{"formula": "CaSn3", "sg": "Pm-3m", "xc": "DFT-r2SCAN", "formation energy [eV/atom]": -0.3, "measured": "formation enthalpy -180 kJ/mol"}
{"formula": "Ti3Ta2AlC2", "sg": "P3m1", "xc": "DFT-r2SCAN", "formation energy [eV/atom]": -0.6}
{"formula": "NbSBr2", "sg": "C2", "xc": "PET-OMAD-S+D3(BJ) (machine-learned potential)", "remark": "doubtful: it relaxed to a cell whose proportions differ from the given one's by over 8%", "formation energy [eV/atom]": -1.0}
{"formula": "IrPd5Si3", "sg": "I-4m2", "xc": "vdW-DF-cx", "formation energy [eV/atom]": -0.6}
{"formula": "NbZr2SiC4", "sg": "P3m1", "xc": "RPA@r2SCAN", "formation energy [eV/atom]": 0.0}
{"formula": "NbFeIrNi", "sg": "Pmmm", "xc": "SCAN+rVV10", "remark": "doubtful: it includes the strain energy of another functional's geometry", "formation energy [eV/atom]": -0.4}
{"formula": "IrPd7", "sg": "Fm-3m", "xc": "RPA@r2SCAN", "remark": "doubtful: it includes the strain energy of another functional's geometry", "formation energy [eV/atom]": 0.1}
{"formula": "Ag3Cu", "sg": "Pmmn", "xc": "MS-B86bl", "remark": "doubtful: it includes the strain energy of another functional's geometry", "formation energy [eV/atom]": 0.1}
{"formula": "HfNbCSb", "sg": "P-3m1", "xc": "PET-OMAD-S (machine-learned potential)", "formation energy [eV/atom]": -0.7}
{"formula": "WMo2S2Se4", "sg": "Cm", "xc": "r2SCAN+D3(BJ)", "formation energy [eV/atom]": -0.8}
{"formula": "BaAu5Zn", "sg": "I-4m2", "xc": "DFT-HSE06", "remark": "doubtful: it includes the strain energy of another functional's geometry", "formation energy [eV/atom]": -0.4}
{"formula": "BaCu4Se3", "sg": "Cmcm", "xc": "MACE-MPA-0 (machine-learned potential)", "formation energy [eV/atom]": -0.6}
{"formula": "Ag2Cu4Au3Sn3", "sg": "P3m1", "xc": "PET-OMat-S (machine-learned potential)", "formation energy [eV/atom]": 0.0}
{"formula": "MgTiN2", "sg": "R-3m", "xc": "DFT (LDA)", "remark": "doubtful: it includes the strain energy of another functional's geometry", "formation energy [eV/atom]": -1.7}
{"formula": "Zn3SnHg2S6", "sg": "P1", "xc": "optB86b-vdW", "remark": "doubtful: it includes the strain energy of another functional's geometry", "formation energy [eV/atom]": -0.5}
{"formula": "CdAu5P", "sg": "P4/mmm", "xc": "DFT-r2SCAN", "formation energy [eV/atom]": 0.0}
{"formula": "VW5Sn2", "sg": "P-4m2", "xc": "TM", "remark": "doubtful: it includes the strain energy of another functional's geometry", "formation energy [eV/atom]": 0.1}
{"formula": "Mg3HgZn4S8", "sg": "P3m1", "xc": "DFT-r2SCAN", "formation energy [eV/atom]": -1.1}
{"formula": "Co7Ir", "sg": "I4/mmm", "xc": "MS0", "remark": "doubtful: it includes the strain energy of another functional's geometry", "formation energy [eV/atom]": -0.1}
{"formula": "Fe7Pb", "sg": "I4/mmm", "xc": "DFT-r2SCAN", "formation energy [eV/atom]": 0.2}
{"formula": "TiCoPtAl", "sg": "I-4m2", "xc": "r2SCAN+rVV10", "formation energy [eV/atom]": -0.8}
{"formula": "Mn2Fe2Pt4Ni5", "sg": "Cm", "xc": "DFT-r2SCAN", "formation energy [eV/atom]": -0.3}
{"formula": "Cs4CdAs2", "sg": "R-3m", "xc": "BLYP+D3(BJ)", "formation energy [eV/atom]": -0.6}
{"formula": "LaCo2B2", "sg": "I4/mmm", "xc": "SCAN", "remark": "doubtful: it includes the strain energy of another functional's geometry", "formation energy [eV/atom]": -0.5}